Simulation summary

HSE06 gives Li10SiP2Se12 [P42mc] (-1% uniaxial strain along [100]) a V/N of 22.4 Å^3/atom.